Calculated properties

1. C₂H₄ adsorbed on H-terminated Si(111), with one H on each top Si atom, coverage 0.87 per nm², intact: r2SCAN+rVV10 (remark: at best metastable, as a reacted form is lower in r2SCAN+rVV10) closest-contact distance between adsorbate C and surface H atoms not bonded to each other 2.89 Å, largest C-H bond length change, adsorbed minus free molecule 0.001 Å, largest C-C bond length change, adsorbed minus free molecule 0.000 Å